Compound  Space group  Case  Functional  Remark  Result  measured
Co1 Ge1 O4 V1  Pnma  -  DFT-r2SCAN  -  calculated gap between occupied and unoccupied bands at the sampled k-points (may overestimate the band gap, reported as 0 below 0.1 eV) 0.15 eV  -
SrMg2N2  P4mm  -1.5% uniaxial strain along [100]  AM05  -  calculated energy band gap 1.20 eV  -
O6 Pb1 Sr1 Ti2  P4/mmm  (001) plane strained biaxially by -3%  r²SCAN+rVV10  -  mean atomic volume 11.5 Å³/atom  -
Ge3 Si2 Sn1  C222  (001) plane strained biaxially by +1%  DFT-PBEsol  doubtful: the gap is so narrow that the bands may be inverted  harmonic mean of the directional hole effective masses 0.069 m0  -
wurtzite boron monophosphide  P63mc  at p = 7.5 GPa  WC  -  calculated energy band gap 0.82 eV  BP (zinc blende, F-43m) at ambient pressure: band gap 2.0 eV
La3 Mg1  Pm-3m  -  DFT-r2SCAN  doubtful  density of electronic states g(E) within roughly 0.2 eV on either side of the Fermi level 1.115 states/eV per atom; ⟨v_F⟩ 3.659 10⁵ m/s  -
GdP  Fm-3m  -  r²SCAN+D3(BJ)  -  magnetic moment 3.50 Bohr magnetons per atom  -
3R-MoSe2  R3m  +0.75% biaxial strain in the (0001) plane  PBE+D3(BJ)  -  CBM effective mass 0.59 m0  MoSe2 (P63/mmc): electron mass 0.8 m_e (monolayer)
MoAs  I41md  -  SCAN  -  density of electronic states g(E) within roughly 0.2 eV on either side of the Fermi level 0.639 states/eV per atom; ⟨v_F⟩ 3.670 10⁵ m/s  -
N2 Nb1 Ti1  C2/m  -  DFT-PBE  -  density of electronic states g(E) within roughly 0.4 eV on either side of the Fermi level 0.427 states/eV per atom  -
Au1 F6 K2 Mn1  Fm-3m  -  DFT-PBE  -  magnetic moment 0.40 Bohr magnetons per atom  -
In5BN6  P31m  -  DFT-PBEsol  -  single-crystal elastic constant C44 63.51 GPa; polycrystalline Poisson's ratio ν (Hill average) 0.308; polycrystalline P-wave velocity 6.002 km s⁻¹; transverse elastic wave velocity in the polycrystal 3.159 km s⁻¹; Debye temperature (elastic) 443.4 K  -
Mo1 S3 Se1 W1  P3m1  -  GFN1-xTB (tight binding)  -  mean atomic volume 17.7 Å³/atom  -
Zr2Mo3C3Sn2  P3m1  at 6 GPa  DFT-PBE  -  calculated energy band gap 0.00 eV  -
Si1 Te6 W6 Zn1  P-6  lattice fixed to that of W6ZnSiSe6  DFT-PBE  -  density of electronic states g(E) within roughly 0.4 eV on either side of the Fermi level 0.377 states/eV per atom  -
NaVOH3  P-1  on the lattice of NaNbOH3  DFT-PBE  doubtful  maximum atom-resolved spin moment 0.768 Bohr magnetons  -
Co1 Ni3 Si4  R3  -  DFT-PBE  -  unit-cell edge length a 6.370 Å; lattice parameter c 7.740 Å; theoretical density 6.362 g/cm³; average nearest-neighbor distance ⟨d_NN⟩ 2.358 Å  -
GeBi2Te4  -  sheet  LAK  doubtful  conduction band minimum below the vacuum level 4.38 eV  -
K1 Li1 Nb2 O6  C2  -  HSE06@PBE  -  calculated energy band gap 5.62 eV  -
ordered MoSe1.5Te0.5  P3m1  (0001) plane strained biaxially by +1.6%  PET-MAD-S 1.6+D3(BJ) (machine-learned potential)  -  energy relative to the unstrained structure 5.898 meV/atom; average in-plane normal stress (+ tensile, − compressive) 2.721 GPa  -
Al1 Cu1 O6 Ti2  R3  (0001) plane strained biaxially by -0.75%  DFT-r2SCAN  -  mean atomic volume 9.7 Å³/atom  -
ordered Ga0.5Al0.5N  P3m1  +1% strain applied along the [11-20] axis  DFT (LDA)  -  calculated energy band gap 2.95 eV  -
CrAu4  I4/m  no spin  DFT-PBE  -  energy referenced to the state obtained from a ferromagnetic (FM) initial guess 1435 meV per Cr atom  -
ordered In0.25Ga0.75Te  P3m1  -  HSE06@PBE  -  calculated direct band gap 1.019 eV  -